Simulation summary

NaFeAs (space group P4/nmm), transition: Néel | r²SCAN linear response, mean field | mean-field Néel temperature T_N from linear-response theory: 337 K
Sr2CoO2Cl2 (space group I4/mmm) | r²SCAN linear response, mean field | mean-field Néel temperature T_N from linear-response theory: 372 K